rhombohedral potassium niobate (space group No. 160), +1% uniaxial strain along [11-20] | DFT-PBE | calculated smallest valence-to-conduction band gap at the same k-point: 3.182 eV
ScIn3Ga2N6 (space group No. 8) | DFT-PBEsol | volume per atom: 13.8 A^3/atom
Hf4CN2 (space group No. 119), -2.25% uniaxial strain along [110], other dimensions held | DFT-PBE | mean nearest-neighbour (NN) spacing: 2.233 Å | shortest C–neighbor distance in the first coordination shell: 2.261 Å | maximum first-shell bond length around carbon: 2.297 Å
Mo3WS8 (space group Pmm2) | PBE+D3(BJ) | direction-averaged hole mass mh (harmonic mean): 0.701 m0
BiNbSe4 (space group No. 115) | DFT-PBEsol | volume per atom: 24.7 A^3/atom
fcc copper | DFT-PBEsol | C44: 91.67 GPa; vs measured: C44 75.3 GPa (fcc)
HfWC2 (space group No. 123) | PW91 | DOS within ~0.2 eV of EF: 0.363 states/eV per atom | mean Fermi speed: 7.531 10⁵ m/s
stannite Cu2HgGeS4 (space group I-42m) | DFT-PBEsol | enthalpy of formation: -0.33 eV per atom
AgCu (space group P4/mmm) | DFT (LDA) | min. optical phonon freq. at Γ (imag. as negative): 155.9 cm-1
silica (space group No. 141) | BKS (force field) | energy relative to the Pccn phase: -119.2 meV/atom
TiPtCuAl3 (space group No. 38) | PBE+SOC | DOS within ~0.2 eV of EF: 0.474 states/eV per atom
RuCoSi2 (space group No. 4), -4.5% biaxial strain in the (001) plane, other dimensions held | vdW-DF-cx | DOS within ~0.2 eV of EF: 0.681 states/eV per atom
ordered YSc0.5Ga0.5N2 (space group No. 160) | revTPSS (remark: doubtful: it includes the strain energy of another functional's geometry) | enthalpy of formation: -1.35 eV per atom
PbTi2SnSe6 (space group No. 123) | DFT-PBEsol | crystallographic density Dx: 6.233 g/cm3 | mean nearest-neighbour (NN) spacing: 2.660 Å | a: 4.901 Å | cell parameter along the c axis: 9.930 Å | mean distance d_avg of the 2 nearest atoms from the Se site: 2.461 Å
half-Heusler ZrCoBi | DFT-r2SCAN | enthalpy of formation: -0.44 eV per atom
PtSSe, sheet | GFN1-xTB (tight binding) | in-plane ⟨Y2D⟩: 47.16 N/m